Calculated properties

r2SCAN+rVV10 gives a (100)-oriented surface of monoclinic SiO(SeO3) [C2/m] an IP of 9.30 eV.
HSE06 hybrid DFT gives HfW2O8 [C2/m] an atomic volume of 16.9 Å³ per atom.
r2SCAN meta-GGA gives a (11-26)-oriented surface of hexagonal Zr3BeB5 [P-6m2] a surface formation energy of 2.92 J/m².
time-dependent r2SCAN predicts that RhIr2 [Pnma] has an energy of the dominant peak in the electron energy-loss spectrum from time-dependent DFT of 34.0 eV.
B3LYP predicts that rhombohedral SrGe3Se4 [R3m] has a clamped-ion dielectric permittivity ε(∞) of 8.37, a lowest optical phonon frequency at Γ of 47 cm-1 and a top of the phonon spectrum at Γ with the LO–TO correction applied of 214 cm-1.
Boltzmann equation in PET-MAD, on a structure that the potential relaxed and DFT didn't predicts that rhombohedral AgCu3O2 [R-3m] (temperature: 300) has an average κL at 300 K (MLIP, BTE) of 2.80 W/(m·K), a lattice thermal conductivity (LTC) along the highest-LTC direction, MLFF-based BTE, 300 K of 3.31 W/(m·K), a smallest principal value of the MLIP-based BTE lattice thermal conductivity tensor at 300 K of 2.54 W/(m·K), a κph anisotropy ratio (max/min, 300 K, MLFF + BTE) of 1.30, a mean lattice contribution to the thermal conductivity at 300 K with all elements monoisotopic (Boltzmann equation, machine-learnt potential) of 2.81 W/(m·K) and a mode-averaged relative phonon linewidth ⟨Γ/ω⟩ (MLFF + BTE, 300 K) of 3.16 %.
r2SCAN meta-GGA gives Li4Al3Ge3Nb5O25 [P1] a clamped-ion dielectric permittivity ε(∞) of 4.26, a frequency of the lowest-lying optical mode of 54 cm-1, a top of the phonon spectrum at Γ with the LO–TO correction applied of 1040 cm-1, a maximum principal refractive index n_max of 2.09 and a largest principal value of Z*(Nb) of 9.46 e.
HSE06 hybrid DFT predicts that tetragonal In4Ta4O3(CN2)F16 [P4mm] (non-spin-polarized) has an atomic volume of 21.2 Å³ per atom.
r2SCAN meta-GGA gives monoclinic BaScSb2 [P2_1/c] a charge-current spin polarization Pj (majority spin positive) of 0.00 %, a minimum directional plasma frequency of 0.49 eV, a largest principal component of the r2SCAN plasma frequency tensor of 3.22 eV, a ρ × λ of 72.6 10⁻¹⁶ Ω m², a (ρλ)_min (best transport axis) of 32.6 10⁻¹⁶ Ω m² and a resistivity times electron mean free path along the axis where the product is largest of 551.3 10⁻¹⁶ Ω m².
r2SCAN, for the best-conducting or the mean polarisation gives trigonal Hf4V3C3Cl7F [P3m1] (wavelength: 555, thickness: 200) (remark: above a zero of ε1 at 1.34 eV that is too damped to count) a lowest plasmon energy (best-conducting or mean polarization) of 21.18 eV.
r2SCAN+U, with HSE06's ε∞ gives FeAl2O4 [I41/amd] a top of the phonon spectrum at Γ with the LO–TO correction applied of 822 cm-1.
r2SCAN meta-GGA gives triclinic CuNb3O8 [P-1] a Young's modulus of 129 GPa.
phonons alone in r2SCAN, at 300 K gives hexagonal TiBeC [P6_3/mmc] an electronic mean free path ℓ at T = 300 K calculated with r²SCAN of 22.8 nm.
r2SCAN meta-GGA predicts that monoclinic Li6Pd5As [C2/m] has a theoretical energy gap of 0.00 eV.
r2SCAN meta-GGA predicts that orthorhombic lithium trisilicate [Cmc2_1] has an E_f of -2.86 eV atom⁻¹.
HSE06 hybrid DFT gives orthorhombic Cs2CdSiO4 [Pca2_1] a theoretical energy gap of 4.65 eV.